First-principles data

CaMg2Sb2 [P-3m1, trigonal], +3% biaxial strain parallel to (0001) by HSE06@PBE => calculated band gap 1.00 eV